reaction chd* → cyclo[CH2CHCHCHCHCH]* + H* on Mo(110) precovered with 10.7 H per nm², 1.12 nm² cell, chd: 1,3-cyclohexadiene | RPBE//rev-vdW-DF2 (remark: any barrier to entering the layer is left out) | apparent activation barrier, referenced to the gas-phase reactant -0.30 eV
cleavage of adsorbed SiH3Cl into adsorbed SiH3 and one Cl adatom on the Si-terminated (021) face of TiSi2 in the C49 structure (lattice constants ordered a < c < b) | RPBE//rev-vdW-DF2 (remark: further bonds break past the saddle) | apparent activation barrier, referenced to the gas-phase reactant 0.40 eV
the reaction HI* → H* + I* on Cu(111) | RPBE//rev-vdW-DF2 (remark: the path may rise further; only an estimate, as no saddle converged) | apparent activation barrier, referenced to the gas-phase reactant 0.16 eV
MoCl5* → MoCl4* + Cl* on Mo-precovered, Si-terminated tetragonal MoSi2(112) (19.4 Mo/nm²), simulation cell of 1.24 nm² in the surface plane | rev-vdW-DF2 (remark: this method missed its lab check on clean surfaces' barriers; the saddle has no imaginary mode on a rigid slab; further bonds break past the saddle) | apparent activation barrier, referenced to the gas-phase reactant -8.06 eV
the reaction O2* → 2 O* on Rh(111) precovered with 1.9 acac per nm², 1.57 nm² cell, acac: acetylacetonate | optB88-vdW//rev-vdW-DF2 (remark: the same calculation in rev-vdW-DF2 missed its lab check on clean surfaces' barriers; any barrier to entering the layer is left out) | apparent activation barrier, referenced to the gas-phase reactant -1.80 eV
reaction RuCp2* → Ru(Cp)* + (Cp)* on Ru(0001) precovered with 10.1 H per nm², simulation cell of 1.59 nm² in the surface plane | RPBE//rev-vdW-DF2 (remark: the search may have missed a lower arrangement of the layer; DFT didn't follow the whole path) | apparent activation barrier, referenced to the gas-phase reactant 2.33 eV
CuAl2(001) surface reaction AlH(CH3)2* → Al(CH3)2* + H* (θ phase, Al-terminated slab, 21.9 at./nm² of preadsorbed Cu), simulation cell of 1.46 nm² in the surface plane | RPBE//rev-vdW-DF2 (remark: the layer has a lower arrangement that the search missed; the barrier may be too high, as the path starts above the reactants' lowest state; the surface itself rearranges; counts from the reactant's rearranged layer; the layer is metastable; the top lies below the separated reactants or products) | apparent activation barrier, referenced to the gas-phase reactant -0.63 eV | difference in gas-referenced transition-state energy between the covered and clean surfaces (covered − clean) -0.06 eV
the reaction Ir(EtCp)(cod)* → Ir(cod)* + (EtCp)* on Ir(111) precovered with 5.0 O per nm², 1.61 nm² cell, cod: 1,5-cyclooctadiene | r²SCAN+rVV10//rev-vdW-DF2 (remark: the same calculation in rev-vdW-DF2 missed its lab check on clean surfaces' barriers; any barrier to entering the layer is left out; the saddle is mainly another motion than the bond's breaking) | apparent activation barrier, referenced to the gas-phase reactant -0.80 eV